DFT results

[PBEsol] Zr2InGa2 [P4/mbm, no. 127]: E_f = -0.6 eV atom⁻¹
[PBEsol] Li2Cu2TiS4 [I-42m, no. 121]: hole effective mass (harmonic mean over directions) = 0.864 m₀, modulus of rigidity (Hill average) = 18.67 GPa, Hill-averaged Young's modulus = 49.29 GPa, second-order elastic constant C11 = 97.53 GPa, second-order elastic constant C12 = 29.91 GPa
[PET-MAD-S 1.6 (machine-learned potential)] Zr3Hf2TiPd6 [Cmmm, no. 65]: highest phonon frequency at q = 0 for the cell used in the calculation = 264.1 cm-1, excess enthalpy over a mechanical mixture of P4/mmm ZrTiPd2 and P4/mmm ZrHfPd2 = 0.289 meV atom⁻¹
[BLYP] CoAl6Si2 [P31m, no. 157], indium-for-silicon substitution, 1 of 12 replaced (remark: doubtful: it includes the strain energy of another functional's geometry): energy of substitution = 0.6 eV
[r2SCAN+D3(BJ)] SnGe3S4Se2Te2 [Cm, no. 8]: E_f = -0.2 eV atom⁻¹
[r2SCAN] Gd3GaO [Pm-3m, no. 221]: net magnetic moment μ = 4.5 μB/atom
[r2SCAN] TlSe-type InGaSe2 [I4/mcm], neutral In vacancy, 32-atom cell (remark: doubtful: a reported test of magnetic order or of stability may not show what is said of it): maximum displacement of a host atom from its unrelaxed position = 1.770 Å
[HSE06] ordered AlAs0.5Sb0.5 [P3m1, no. 156], (11-20) slab, film 8.3 angstroms in thickness: VBM depth below vacuum = 5.5 eV
[HSE06] Ti4Ni2P3 [Amm2, no. 38], neutral titanium vacancy defect (site 2 of 3), periodic cell with 36 atoms: electronic DOS in a window of about ±0.4 eV centered on the Fermi energy = 0.406 states/eV per atom
[PBEsol] MgScGa [P-62m, no. 189], (10-10) slab, film 18.1 angstroms in thickness: electronic DOS in a window of about ±0.2 eV centered on the Fermi energy = 0.564 states/eV per atom
[HSE06] InSiO3 [P-31m, no. 162], (11-20) slab, film 4.8 angstroms in thickness: mean NN distance = 1.757 Å, slab thickness between the outermost nuclei = 4.268 Å, shortest interatomic distance d_min = 1.620 Å
[PBEsol] MnPt4PdAs [P4/mmm, no. 123], neutral palladium self-interstitial, periodic cell with 28 atoms: electronic DOS in a window of about ±0.4 eV centered on the Fermi energy = 0.428 states/eV per atom, spin polarization near the Fermi level = 34.28 %, total magnetic moment per cell = 17.27 Bohr magnetons, highest spin moment of any atom = 3.990 Bohr magnetons
[PBEsol] CrHg5O6 [C2/c], Ag substituting for Hg (site 1 of 3), 1 in 10: energy of substitution = 0.6 eV
[optB88-vdW] TaRuSi [Pnma, no. 62] (remark: doubtful: it includes the strain energy of another functional's geometry): E_f = -0.5 eV atom⁻¹
[SevenNet-0 (machine-learned potential)] BaAgPdZn2 [F222, no. 22] (remark: doubtful): modulus of rigidity (Hill average) = 6.13 GPa, Hill-averaged Young's modulus = 17.60 GPa, νH = 0.435, polycrystalline P-wave velocity = 2.779 km s⁻¹, transverse wave speed cT in a polycrystalline solid = 0.942 km s⁻¹, Debye temperature (elastic) = 111.8 K
[optB88-vdW] Ir3Zn2 [R-3m, no. 166], (10-11) slab, film 4.7 angstroms in thickness: work function = 5.1 eV
[HSE06] Zr8Ge2C3N3 [P-3m1, no. 164], neutral carbon-on-nitrogen antisite (site 2 of 2), periodic cell with 48 atoms: electronic DOS in a window of about ±0.4 eV centered on the Fermi energy = 0.241 states/eV per atom
[LDA] CsAuTe2Se [C2/c], (100) surface, 9.7 Å film (remark: doubtful: it includes the strain energy of another functional's geometry): surface formation energy = 0.2 J/m²
[MS0] Nb2PdAl3 [P63/mmc]: electronic DOS in a window of about ±0.4 eV centered on the Fermi energy = 0.399 states/eV per atom
[LDA] SnGeSTe [Pm], sheet, 1 layer (remark: doubtful): VBM depth below vacuum = 4.5 eV
[optB88-vdW+U] Ca2Zn2S3O [Pmm2, no. 25]: effective mass of electrons = 0.28 m₀
[PBEsol] SrTaNO2 [P4mm, no. 99], neutral strontium vacancy defect, periodic cell with 30 atoms: mean outward displacement of first-shell atoms from the defect site = 0.074 Å, maximum displacement of a host atom from its unrelaxed position = 0.209 Å
[r2SCAN] Sc3TaCo4 [P4/mmm], neutral Ta-on-Co antisite (8-fold site), 32-atom cell: electronic DOS in a window of about ±0.4 eV centered on the Fermi energy = 0.488 states/eV per atom, spin polarization near the Fermi level = 43.22 %, total magnetic moment per cell = 11.87 Bohr magnetons, highest spin moment of any atom = 1.300 Bohr magnetons
[r2SCAN] Al2GaPN2 [C2, no. 5]: electronic DOS in a window of about ±0.4 eV centered on the Fermi energy = 0.102 states/eV per atom, excess enthalpy over a mechanical mixture of Immm Al2GaP3 and Immm Al2GaN3 = 315.9 meV atom⁻¹
[PBEsol] Y2IrNi [Amm2, no. 38], (010) slab, film 5.8 angstroms in thickness: work function = 3.7 eV
[HSE06] Li3BiO4 [P2/c, no. 13], fluorine-for-oxygen substitution (6-fold site), 12.5% F doping: calculated width of the largest electronic gap close to EF = 1.685 eV, calculated energy separation between the highest filled and lowest empty states = 0.721 eV, total magnetic moment per cell = 0.996 Bohr magnetons, highest spin moment of any atom = 0.239 Bohr magnetons
[HSE06] ErPdAsP [P4/nmm, no. 129]: net magnetic moment μ = 0.8 μB/atom
[LDA+U] hexagonal tricobalt nitride: electronic DOS in a window of about ±0.4 eV centered on the Fermi energy = 0.432 states/eV per atom, spin polarization near the Fermi level = 12.61 %, highest spin moment of any atom = 1.532 Bohr magnetons
[HSE06] Mg4Zn3 [R-3, no. 148], neutral magnesium vacancy defect (next to 2 Mg and 6 Zn), periodic cell with 28 atoms: electronic DOS in a window of about ±0.4 eV centered on the Fermi energy = 0.278 states/eV per atom
[PBEsol] La2YScO6 [P21/c, no. 14], (010) slab, film 11.8 angstroms in thickness: surface formation energy = 1.1 J/m²
[r2SCAN+rVV10] Fe2Ni7 [P-31m], (0001) surface, 12.0 Å film: net magnetic moment μ = 1.2 μB/atom
[r2SCAN] Ca2MgNi2 [Immm], (100) surface, 10.3 Å film: mean NN distance = 2.606 Å, slab thickness between the outermost nuclei = 8.459 Å, shortest interatomic distance d_min = 2.291 Å